DFT results

According to r2SCAN, the Σ3 (111)[11̄0] symmetric tilt CSL boundary in CsCl-type NiAl with Al substituted by Mn (one solute atom per 0.57 nm²) (remark: not checked against measurements) has an energy change on moving the solute from a substitutional site in bulk NiAl to the most stable segregation site of -0.13 eV.